Calculated properties

Q: What does PBEsol give for MgGeAsP (I2_12_12_1) (SL with (m, n) = (1, 1))?
A: The average volume per atom is 23.3 A^3/atom.